First-principles data

* Cu₆TiNbTe₈ (No. 115): r²SCAN+rVV10 DOS at the Fermi level (SOC included) 0.57 per eV per atom
* SrCuSn (No. 187): r2SCAN wavelength at the reflectance minimum 420 nm, reflectivity at the bottom of the spectral dip 25 %
* C8H3BrO4Zn (P21/c): r²SCAN+rVV10 average volume per atom 11.9 Å³/atom
* Fr₅IBr₄ (No. 71): r²SCAN+rVV10 electron effective mass for density of states calculations 0.33 m₀, 300 K effective density of conduction-band states N_C 4.8e+18 cm^-3, energy separation to the next conduction band 0.99 eV, hole eff. mass 1.3 m₀, effective hole mass for density of states calculations 4.8 m₀, VB effective density of states at 300 K 2.6e+20 cm^-3
* Li6PoO6 (R-3m): r2SCAN average volume per atom 11.1 Å³/atom
* RbNaCd₃S₄ (No. 8): r²SCAN+rVV10 average Bader charge of Rb 0.83 e, average Bader charge of Na 0.84 e, average Bader charge of Cd 0.90 e, average Bader charge of S -1.10 e
* LiTi₂O₄ (No. 12): r²SCAN+U shifted to the HSE06 gap calculated absorption threshold measured from the band-gap energy 0.05 eV, direct absorption edge (α = 10 μm⁻¹) 1.53 eV, linear absorption coefficient (direct transitions, 589 nm) 36 per μm, maximum theoretical PV efficiency for a 0.5-micrometer-thick absorber (direct absorption only) 30.3 %
* Pu₂Al₃Ge (No. 166): r2SCAN DOS at the Fermi level (SOC included) 0.83 per eV per atom
* C₁₀H₁₆O₅ (No. 1): r²SCAN+rVV10 effective mass of electrons at an angle of 16° to [111̄] 0.84 m₀, effective mass of electrons at an angle of 6° to [011] 1.1 m₀, effective mass of electrons at an angle of 21° to [11̄0] 3.6 m₀
* Nd₄B₄O₁₁F₂ (No. 15): r2SCAN elastic stiffness constant C11 262 GPa, elastic stiffness constant C12 94.0 GPa, elastic stiffness constant C13 85.1 GPa, elastic stiffness constant C22 258 GPa, elastic stiffness constant C23 117 GPa, elastic stiffness constant C33 255 GPa
* CeCo₂Si₂ (No. 139): r2SCAN average atomic basin volume of cerium from Bader analysis 18.6 Å3, average atomic basin volume of cobalt from Bader analysis 13.7 Å3, average atomic basin volume of silicon from Bader analysis 15.2 Å3
* HfTiMoAl (No. 99): r2SCAN bare Drude plasma energy 4.17 eV, minimum unscreened plasma energy over polarizations 3.44 eV, lowest plasmon energy 19.14 eV, opaque-surface solar absorptance α_sol 45 %, daylight transmittance of a 10 nm film 16 %, hyperbolic bandwidth 0.00 eV
* SrCuF6 (R-3m): HSE06 calculated E_g (direct) 0.87 eV
* Sc10Al3Sb3 (P-62m): r2SCAN (ρλ)_max (worst transport axis) 47.4 ×10⁻¹⁶ Ω m², spin polarization of the current 0.0 %
* SrTa2O3(PO4)2 (R-3m): r²SCAN+SOC hole-band spin splitting 0.00 meV, spin-splitting parameter α of the valence band 0.00 eV Å, CB split-off energy 0.44 eV, conduction-band spin splitting Δ_c 0.00 meV, conduction-band spin-splitting coefficient α 0.00 eV Å
* Y₄Te₃Se (No. 65): r²SCAN+rVV10 bare Drude plasma energy 3.19 eV, minimum unscreened plasma energy over polarizations 2.49 eV, lowest plasmon energy 15.99 eV, plasmonic figure of merit −ε′/ε″ at 633 nm 0.41, opaque-surface solar absorptance α_sol 49 %, daylight transmittance of a 10 nm film 62 %